Computed values

Q: What does LDA give for tetragonal Ta2Ni4AlGe5 [I4/mmm] (remark: doubtful: it includes the strain energy of another functional's geometry)?
A: The ΔH_mix relative to TaNi2Al3 (P4/mmm) and TaNi2Ge3 (P4/mmm) is -21.38 meV per atom.

Q: What does AM05 give for La2Ni4GeP3 [Cmm2]?
A: The N(E) within ~0.4 eV of E_F is 0.544 states/eV per atom.

Task: estimate the HSEsol result for the (10-10) face of hexagonal MoCo5 [P-62m] (slab thickness = 3.8 Å).
Answer: magnetic moment 1.81 Bohr magnetons per atom

Q: What does MACE-MPA-0 (machine-learned potential) give for Ge substituting for Al (site 2 of 3) in SrGa2Al6 [P4/mmm] (1 in 24)?
A: The energy of substitution is 0.28 eV.

Q: What does r2SCAN give for hexagonal Co3Ag [P-6m2]?
A: The speed of sound (longitudinal, polycrystalline) is 5.129 km/s, the v_t (polycrystal) is 2.561 km/s and the Debye characteristic temperature from elastic data is 368.2 K.

Task: estimate the LDA result for Bi substituting for Te (next to 6 Li and 3 Na) in NaLiTe [P-62m] (5.56% Bi).
Answer: total magnetization of the cell 1 μB and maximum atom-resolved spin moment 0.413 μB

Task: estimate the PET-OMAD-S (machine-learned potential) result for the (0001) face of hexagonal BeO [P63/m] (slab thickness = 6.9 Å).
Answer: γ_surf 1.29 J m⁻²

Q: What does v2-sregTM give for Hf4SbAsP2 [P-6m2]?
A: The N(E) within ~0.2 eV of E_F is 0.215 states/eV per atom.